Simulation summary

Compound	Symmetry	Case	Method	Remark	Result
amorphous SiO2 after drying, with exposed, strained Si and a free OH coverage of 1.4 per nm²	-	reaction O-H* + Ru(tmm)(CO)3 → O-Ru(CO)3(tmm·H)* (Ru(tmm)(CO)3 = tricarbonyl(trimethylenemethane)ruthenium), 1.45 nm² cell	r2SCAN+rVV10	one patch of a glass that a learned potential made; the saddle covers only part of the step; the saddle may be that of another motion; the slab has a lower form	q_B(reacting O, TS) from Bader charge analysis -1.47 e; q_B(reacting H, TS) from Bader charge analysis 0.60 e; q_B(reacting Ru, TS) from Bader charge analysis 0.94 e; q_B(reacting C, TS) from Bader charge analysis -0.16 e
gas-phase silylation Ru(CH3)Cp(CO)2 + Si2H6 → Ru(SiH3)Cp(CO)2 + SiH3CH3	-	-	transition-state theory with Eckart tunneling on ωB97M-V//ωB97X-D3(BJ)	not checked against measurements; part of the path wasn't followed, so the barrier may be higher	log₁₀ reaction probability per collision (100 °C, high-pressure limit) -27.3; log₁₀ reaction probability per collision (200 °C, high-pressure limit) -22.8; log₁₀ reaction probability per collision (300 °C, high-pressure limit) -19.9; log₁₀ reaction probability per collision (400 °C, high-pressure limit) -17.8
the reaction Mo(C2H5)F2* → MoF2* + C2H5* on Mo(110)	-	-	rev-vdW-DF2	-	Mo-C bond length in the transition state (breaking bond) 2.37 Å; magnitude of the imaginary vibrational wavenumber at the saddle point, slab kept rigid 142 cm^-1; Q_ads^TS (Bader, net) -0.96 e; zero-point energy correction to the forward activation energy -0.03 eV
cubic BAs	F-43m	W on B's site, charge -1, W relaxed off the site, like an interstitial beside a vacancy	DFT (r2SCAN)	rough, as its electronic state depends on the k-points	tungsten–arsenic separation for the 7th closest As in the combined coordination environment of W and its unrelaxed site 4.00 Å; radial force constant for the 7th shortest W–As contact (counting As atoms neighbouring W or its unrelaxed site) 1.4 eV/Å²
epitaxial Ru strained to the in-plane lattice of Ir(110)	-	1 monolayer	r2SCAN+rVV10	-	WF 4.42 eV; d_min(first layer–Ir_sub) 2.57 Å; mean Bader charge per first-layer atom 0.21 e; magnitude of the topmost atomic layer's Hirshfeld magnetic moment per atom (spin only) 0.77 Bohr magnetons; top-layer d-band center, ε_d − E_F -1.61 eV
bare (101)-oriented anatase TiO2 substrate	-	ordered monolayer of the phosphonic acid C18H39O3P (R-PO(OH)2 → RPO3H* + H*, R = octadecyl, H* on a surface anion)	optB88-vdW on rev-vdW-DF2 geometries	not checked against measurements; a small difference, which magnifies errors; at one density or more, protons moved, so the layer isn't quite the equation's product	grafting energy per additional molecule between grafting densities of 3.45 and 5.17 nm⁻² (negative = favourable) -3.7 eV
substitutional Ti on Al sites at the Al3Sc(111)/O-terminated α-quartz SiO2(0001) coincidence interface	-	one solute atom per 0.87 nm², matched at 3:4 surface cells, rotated by 30°, SiO2 strained by 1.7% and 1.7%	RPBE	not checked against measurements; an idealized interface, with no sites tried inside the SiO2; the partner has distorted; a lower structure may exist	solute binding energy at the most stable site relative to a substitutional site in bulk Al3Sc, negative if bound -0.41 eV
amorphous In-Zn oxide (In:Zn = 2:1)	-	Zn atom (bonded to 4 O at 1.95 to 2.01 Å), defect-free, quenched sample 1	LAK on r2SCAN geometries	such values missed their lab check; a learned potential made the glass	QCC C_Q for Zn-67 14.2 MHz
W self-diffusion along the Σ3 (111)[1-10] symmetric tilt grain boundary in bcc W	-	-	RPBE	the same calculation in r2SCAN missed its lab check	diffusion activation energy along [1-10], including any defect formation 2.02 eV; diffusion activation energy along [11-2], including any defect formation 2.02 eV; activation energy difference relative to bulk diffusion, along the easiest direction -2.86 eV
gas-phase dissociation SnHEt2⁺ → SnHEt⁺ + C2H5	-	-	ωB97M-V//ωB97X-D3(BJ)	not checked against measurements	ΔE_diss(0 K) 2.89 eV
clean m-HfO2(-111)	-	reaction Hf(OiPr)4* + 4 H* (on O) → Hf vacancy holding 4 H + Hf(OiPr)4(g) at a top Hf atom (originally bonded to 6 O), 1.31 nm² cell	ωB97M-V//r2SCAN+rVV10	not checked against measurements; crowded by its periodic images; the last uptake includes an O atom's return to its site	etch product desorption energy 4.88 eV
the aqueous cleavage of the Si-H bond of Si(SiH3)(SnH3)(OH)-H (a cluster model of SiGeSn) by HF	-	3 further explicit waters, etchant at 1 mol/L, associative path	LC-ωPBE-D3(BJ)/SMD//B3LYP-D4	this method missed its lab check; the change with temperature is unreliable	log10 of the Eyring rate constant per bond (s⁻¹) at 80 °C and 1 M etchant 1.1
amorphous InGaZnO4 with a low mass density of 4.75 g cm⁻³	-	Zn atom (bonded to 4 O at 1.97 to 2.02 Å), defect-free, quenched sample 5	LAK on r2SCAN geometries	such values missed their lab check; a learned potential made the glass	QCC C_Q for Zn-67 29.9 MHz
fluorinated β-Ga2O3 (010) surface with an F coverage of 11.6 nm⁻²	-	ligand transfer F* + TiCl4 → Cl* + TiFCl3, which hands Cl to a top Ga atom (originally bonded to 3 F and 2 O), 1.37 nm² cell	r2SCAN+rVV10	the saddle may be that of another motion; the surface is metastable, as it has a lower form	ΔE_ZPE for the barrier measured from the adsorbed state 0.01 eV; zero-point energy correction to the transition-state energy, relative to the separated reactants 0.04 eV
gas-phase dissociative ionization e⁻ + SiMe2(NCO) → SiMe(NCO) + CH3⁺ + 2 e⁻	-	-	ωB97M-V//ωB97X-D3(BJ)	not checked against measurements	0 K thermochemical threshold energy 12.04 eV
InAs (F-43m) with Se on 1.56% of the As sites (2.8×10²⁰ cm⁻³)	-	periodic array of neutral dopants, at the undoped r2SCAN+rVV10 lattice, no spin-orbit coupling	TASK on r2SCAN geometries	not checked against measurements; the sampled k-points may miss some valleys	height of the Fermi level above the conduction band bottom in the undoped crystal with the same free-electron density and a uniform neutralising background 1.133 eV
vapor-phase conversion of Rh(CH2CHCH2)3 and SiH(CH3)3 into RhH(CH2CHCH2)2 and Si(CH2CHCH2)(CH3)3 by exchange of ligands	-	-	ωB97X-D3(BJ)	-	Rh-H bond length in the first product (bond formed by the reaction) 1.52 Å; Mayer bond order (MBO) of the newly formed Rh–H bond in the first product 0.86; q_Hirshfeld(Rh) in product 1 0.29 e; Si–C internuclear separation for the new bond in the second-listed product 1.89 Å; Si-C Mayer BO (bond formed, product 2) 1.03; Hirshfeld (stockholder) charge on the second product's Si atom 0.39 e
adsorbate-free Ru (0001) facet	-	Cl atom (in Cl3Ti; bonded to Ti, and to 2 Ru of the surface) of the adsorbed product of the step TiCl4 → TiCl3* + Cl*, coverage 0.99 per nm²	PBEsol ΔSCF on r2SCAN+rVV10 geometries	not checked against measurements; the product may have lower forms	chemical shift of the chlorine 2p3/2 binding energy relative to chlorine bonded to titanium in TiCl4 vapour, corrected by adding the work function of the adsorbate-free surface -1.69 eV
gaseous GaMe2(CH2SiMe3)	-	name: dimethyl(trimethylsilylmethyl)gallium	PBE0-D3(BJ)//ωB97X-D3(BJ)	not checked against measurements	AIE 7.96 eV
the gas-phase dissociative electron attachment e⁻ + Ta(NtBu)H → TaH + NtBu⁻	-	-	PBE0-D3(BJ)//ωB97X-D3(BJ)	not checked against measurements; a ground state's spin is unsure; lacks the spin-orbit correction	0 K thermochemical threshold energy 6.03 eV
wurtzite Al0.67Sc0.33N with Zn on 6.25% of the cation sites and compensating vacancies on 2.08% of the N sites	-	stress-free, one quasi-random Al29Sc16Zn3N47 cell, single domain	DFT-PBEsol	the same calculation in r2SCAN+rVV10 missed its lab check	d33 piezoelectric coefficient 30.5 pm/V; d31 piezoelectric coefficient -10.9 pm/V; d15 piezoelectric coefficient -3.1 pm/V; effective thin-film piezoelectric constant d33,f, clamped in plane, along c 15.21 pm/V
SiBr3N(CH3)2/MoSi2(10-11) (hexagonal phase, Si termination)	-	-	r2SCAN+rVV10//rev-vdW-DF2	the same calculation in rev-vdW-DF2 missed its lab check on binding energies	adsorption free energy in the harmonic approximation at 200 °C and 10 Pa 0.67 eV; adsorption free energy in the harmonic approximation at 300 °C and 10 Pa 0.96 eV; adsorption free energy in the harmonic approximation at 400 °C and 10 Pa 1.24 eV
In-Zn-O in the amorphous phase (In:Zn at. ratio 5:1)	-	O atom (bonded to 3 In and 1 Zn; 2.85 Å from the defect) at an O vacancy holding one H (charge +1; as H on metal; the missing O was bonded to 3 In and 1 Zn; nearest metals In at 2.0 Å, Zn at 2.5 Å, In at 2.6 Å, In at 2.8 Å and In at 3.0 Å)	HSE06 on r2SCAN geometries	such values missed their lab check; a learned potential made the glass	¹⁷O quadrupole coupling constant (C_Q) 1.09 MHz
the aqueous conversion of [Cu(S2O3)(H2O)3]⁻ (roughly seesaw, singlet, ligand bound by 1 S) to [Cu(S2O3)(H2O)2]⁻ (T-shaped, singlet, ligand bound by 1 S)	-	balanced by liquid water; ligand, in any protonation state: thiosulfate	ωB97M-V/SMD//B3LYP-D4 with no outer waters	not checked against measurements	ΔG°(25 °C) -4.5 kJ mol⁻¹